Formula, Symmetry, Theory, Remark, Highest zone-center phonon frequency [cm⁻¹]
Y2SnTe4, C2/m, PET-MAD-S 1.6 (machine-learned potential), without LO-TO splitting, 175